Computed values

the H interstitial near the SiO₂/Si(001) interface (model 2) (1.9 Å into the Si from interface 2, bonded to 2 Si at charge +1, bonded to 1 Si at charge -1) was studied in HISS (remark: one site in one model; shallow levels aren't counted), where its stable charge state q for E_F = E_V (Si) equals 1 e and its stable charge q with the Fermi energy at the bottom of the Si conduction band equals -1 e.